DFT results

At the r²SCAN level, Y4UP5 (Immm, #71) shows a DOS at the Fermi level of 0.18 per eV per atom. At the r²SCAN level, Ca3Ag2In9 (Immm, #71) shows a DOS at the Fermi level of 0.23 per eV per atom. At the r²SCAN level, Zr3RhIr2Ga3 (P-62m, #189) shows a DOS at the Fermi level of 0.48 per eV per atom. At the r2SCAN+rVV10 level, La2YSe3 (P-3m1) shows a DOS at the Fermi level of 0.57 per eV per atom.